Compound  Symmetry  Functional  Result
Hf(SeO4)2  P-3m1, No. 164  r2SCAN+rVV10  EFG V_zz (Hf) 6.03 ×10²¹ V/m²; EFG asymmetry parameter η at the Hf site 0.00; abs(C_Q) for Hf 491 MHz; highest NQR transition frequency for Hf 105 MHz; EFG V_zz (Se) -10.7 ×10²¹ V/m²; EFG asymmetry parameter η at the Se site 0.00
Sc2Hf2BiSb  I4mm, No. 107  r2SCAN  EFG V_zz (Hf) -12.6 ×10²¹ V/m²; EFG asymmetry parameter η at the Hf site 0.25; abs(C_Q) for Hf 1028 MHz; highest NQR transition frequency for Hf 219 MHz; EFG V_zz (Bi) 5.54 ×10²¹ V/m²; EFG asymmetry parameter η at the Bi site 0.00
tetragonal TlInTe2  I4/mcm  r2SCAN+rVV10  EFG V_zz (Te) -28.1 ×10²¹ V/m²; EFG asymmetry parameter η at the Te site 0.46
CsTl2LaI6  R3, No. 146  r2SCAN+rVV10  EFG V_zz (Cs) 3.93 ×10²¹ V/m²; EFG asymmetry parameter η at the Cs site 0.00; abs(C_Q) for Cs 0.326 MHz; highest NQR transition frequency for Cs 0.070 MHz; EFG V_zz (La) -2.06 ×10²¹ V/m²; EFG asymmetry parameter η at the La site 0.00
NbCuZnIn  Pmmm, No. 47  r2SCAN  EFG V_zz (In) 16.2 ×10²¹ V/m²; EFG asymmetry parameter η at the In site 0.16; abs(C_Q) for In 301 MHz; highest NQR transition frequency for In 50.1 MHz
Fr3VCl6·4H2O  Immm, No. 71  r2SCAN+U  EFG V_zz (V) -7.75 ×10²¹ V/m²; EFG asymmetry parameter η at the V site 0.05; abs(C_Q) for V 9.75 MHz; highest NQR transition frequency for V 2.09 MHz; EFG V_zz (O) -14.2 ×10²¹ V/m²; EFG asymmetry parameter η at the O site 0.53
Cs2ZnHfS4  Fddd, No. 70  r2SCAN+rVV10  EFG V_zz (S) 6.51 ×10²¹ V/m²; EFG asymmetry parameter η at the S site 0.22; abs(C_Q) for S 10.9 MHz; highest NQR transition frequency for S 5.51 MHz
YAu2Ge  Cmcm  r2SCAN  EFG V_zz (Y) -2.20 ×10²¹ V/m²; EFG asymmetry parameter η at the Y site 0.01; EFG V_zz (Ge) 7.33 ×10²¹ V/m²; EFG asymmetry parameter η at the Ge site 0.72; abs(C_Q) for Ge 34.7 MHz; highest NQR transition frequency for Ge 5.54 MHz
SrRu2O8  C2/c, No. 15  r2SCAN  EFG V_zz (Sr) -7.10 ×10²¹ V/m²; EFG asymmetry parameter η at the Sr site 0.23; abs(C_Q) for Sr 52.4 MHz; highest NQR transition frequency for Sr 8.70 MHz; EFG V_zz (Ru) 3.22 ×10²¹ V/m²; EFG asymmetry parameter η at the Ru site 0.69
Co2Ni3  Fdd2, No. 43  r2SCAN  EFG V_zz (Co) 2.46 ×10²¹ V/m²; EFG asymmetry parameter η at the Co site 0.84; abs(C_Q) for Co 25.0 MHz; highest NQR transition frequency for Co 4.94 MHz
K6RhF12  P-1, No. 2  r2SCAN  EFG V_zz (Rh) -25.4 ×10²¹ V/m²; EFG asymmetry parameter η at the Rh site 0.07
TiOSCl6  P-1, No. 2  r2SCAN+U+rVV10  EFG V_zz (Ti) 1.85 ×10²¹ V/m²; EFG asymmetry parameter η at the Ti site 0.62; abs(C_Q) for Ti 11.1 MHz; highest NQR transition frequency for Ti 2.27 MHz; EFG V_zz (O) 12.2 ×10²¹ V/m²; EFG asymmetry parameter η at the O site 0.13
VAgAl  P4/nmm, No. 129  r2SCAN  EFG V_zz (V) 4.63 ×10²¹ V/m²; EFG asymmetry parameter η at the V site 0.00; abs(C_Q) for V 5.83 MHz; highest NQR transition frequency for V 1.25 MHz; EFG V_zz (Ag) -4.41 ×10²¹ V/m²; EFG asymmetry parameter η at the Ag site 0.00
AgPdAsO6  P-31c, No. 163  r2SCAN  EFG V_zz (Ag) 0.83 ×10²¹ V/m²; EFG asymmetry parameter η at the Ag site 0.00; EFG V_zz (As) 2.60 ×10²¹ V/m²; EFG asymmetry parameter η at the As site 0.00; abs(C_Q) for As 19.6 MHz; highest NQR transition frequency for As 9.79 MHz
SnP2  Pa-3, No. 205  r2SCAN  EFG V_zz (Sn) 0.00 ×10²¹ V/m²; EFG V_zz (P) 3.78 ×10²¹ V/m²; EFG asymmetry parameter η at the P site 0.00
CaPt2In7  I4/mmm, No. 139  r2SCAN  EFG V_zz (Ca) -0.17 ×10²¹ V/m²; EFG asymmetry parameter η at the Ca site 0.00; abs(C_Q) for Ca 0.168 MHz; highest NQR transition frequency for Ca 0.036 MHz
Y5Ag2  C2/c  r2SCAN  EFG V_zz (Ag) -5.04 ×10²¹ V/m²; EFG asymmetry parameter η at the Ag site 0.87
Sc2ZrAlN  P4/mmm, No. 123  r2SCAN  EFG V_zz (N) -0.49 ×10²¹ V/m²; EFG asymmetry parameter η at the N site 0.00; abs(C_Q) for N 0.243 MHz; highest NQR transition frequency for N 0.183 MHz
CaRhIr2Ga4  R-3m  r2SCAN  EFG V_zz (Ca) -0.44 ×10²¹ V/m²; EFG asymmetry parameter η at the Ca site 0.00; abs(C_Q) for Ca 0.433 MHz; highest NQR transition frequency for Ca 0.093 MHz
Zr4InC2Se  P-6m2, No. 187  r2SCAN  EFG V_zz (Se) 8.27 ×10²¹ V/m²; EFG asymmetry parameter η at the Se site 0.00
Ta2VSb  Ama2  r2SCAN  EFG V_zz (V) -3.81 ×10²¹ V/m²; EFG asymmetry parameter η at the V site 0.22; abs(C_Q) for V 4.79 MHz; highest NQR transition frequency for V 1.02 MHz; EFG V_zz (Sb) -2.51 ×10²¹ V/m²; EFG asymmetry parameter η at the Sb site 0.83
Mg2PtZn3  R-3m, No. 166  r2SCAN  EFG V_zz (Mg) 0.34 ×10²¹ V/m²; EFG asymmetry parameter η at the Mg site 0.01; abs(C_Q) for Mg 1.64 MHz; highest NQR transition frequency for Mg 0.493 MHz; EFG V_zz (Zn) -7.44 ×10²¹ V/m²; EFG asymmetry parameter η at the Zn site 0.28
PbEuTe2  P4/mmm, No. 123  r2SCAN+rVV10  EFG V_zz (Pb) 1.55 ×10²¹ V/m²; EFG asymmetry parameter η at the Pb site 0.06; EFG V_zz (Eu) 0.90 ×10²¹ V/m²; EFG asymmetry parameter η at the Eu site 0.03; abs(C_Q) for Eu 19.7 MHz; highest NQR transition frequency for Eu 5.91 MHz
NbPd8Zn2  C2/m, No. 12  r2SCAN  EFG V_zz (Nb) -0.78 ×10²¹ V/m²; EFG asymmetry parameter η at the Nb site 0.66; abs(C_Q) for Nb 6.03 MHz; highest NQR transition frequency for Nb 0.970 MHz; EFG V_zz (Zn) -1.90 ×10²¹ V/m²; EFG asymmetry parameter η at the Zn site 0.24
AgScSnSe3  Pnma, No. 62  r2SCAN+rVV10  EFG V_zz (Sn) -13.7 ×10²¹ V/m²; EFG asymmetry parameter η at the Sn site 0.46
TiMnRu2  P4/mmm, No. 123  r2SCAN  EFG V_zz (Ti) 0.04 ×10²¹ V/m²; EFG V_zz (Mn) -0.71 ×10²¹ V/m²; EFG asymmetry parameter η at the Mn site 0.07; abs(C_Q) for Mn 5.67 MHz; highest NQR transition frequency for Mn 1.70 MHz; EFG V_zz (Ru) 1.32 ×10²¹ V/m²
Pt2Mo-type VNi2  Immm, No. 71  r2SCAN  EFG V_zz (V) 1.21 ×10²¹ V/m²; EFG asymmetry parameter η at the V site 0.88; abs(C_Q) for V 1.52 MHz; highest NQR transition frequency for V 0.299 MHz; EFG V_zz (Ni) 1.87 ×10²¹ V/m²; EFG asymmetry parameter η at the Ni site 0.28
SrCr6S8  R-3, No. 148  r2SCAN  EFG V_zz (Sr) -6.42 ×10²¹ V/m²; EFG asymmetry parameter η at the Sr site 0.22; abs(C_Q) for Sr 47.4 MHz; highest NQR transition frequency for Sr 7.86 MHz; EFG V_zz (Cr) 1.80 ×10²¹ V/m²; EFG asymmetry parameter η at the Cr site 0.97
C30H20Co2N6O8  P-1, No. 2  r2SCAN+rVV10  EFG V_zz (Co) 10.9 ×10²¹ V/m²; EFG asymmetry parameter η at the Co site 0.85; abs(C_Q) for Co 111 MHz; highest NQR transition frequency for Co 22.0 MHz
MnCo2Ni8  C2/m, No. 12  r2SCAN  EFG V_zz (Mn) 0.25 ×10²¹ V/m²; EFG asymmetry parameter η at the Mn site 0.18; abs(C_Q) for Mn 2.01 MHz; highest NQR transition frequency for Mn 0.600 MHz; EFG V_zz (Co) 1.89 ×10²¹ V/m²; EFG asymmetry parameter η at the Co site 0.76
Cu2VO3(PO4)  Cm, No. 8  r2SCAN+U  EFG V_zz (Cu) -17.1 ×10²¹ V/m²; EFG asymmetry parameter η at the Cu site 0.09; abs(C_Q) for Cu 91.2 MHz; highest NQR transition frequency for Cu 45.6 MHz; EFG V_zz (V) 4.72 ×10²¹ V/m²; EFG asymmetry parameter η at the V site 0.48
Cs2AgBr3Cl  Amm2, No. 38  r2SCAN+rVV10  EFG V_zz (Cl) 13.7 ×10²¹ V/m²; EFG asymmetry parameter η at the Cl site 0.23; abs(C_Q) for Cl 27.1 MHz; highest NQR transition frequency for Cl 13.7 MHz